DFT results

r²SCAN predicts that Sr6In2O [Fm-3m] has an average Bader volume of Sr of 24.2 Å³, an average Bader volume of In of 65.5 Å³ and an average Bader volume of O of 16.8 Å³.
r²SCAN predicts that tetragonal Ba5Pd2Ga [I4/mcm, No. 140] has an average Bader volume of Ba of 34.2 Å³, an average Bader volume of Pd of 35.6 Å³ and an average Bader volume of Ga of 53.1 Å³.
r²SCAN gives tetragonal La2Cu3Ga5 [P-4m2, No. 115] an average Bader volume of La of 22.4 Å³, an average Bader volume of Cu of 16.2 Å³ and an average Bader volume of Ga of 19.1 Å³.
r2SCAN+rVV10 predicts that Pb2CeF8 [C2/m] has an average Bader volume of Pb of 19.1 Å³, an average Bader volume of Ce of 14.8 Å³ and an average Bader volume of F of 12.9 Å³.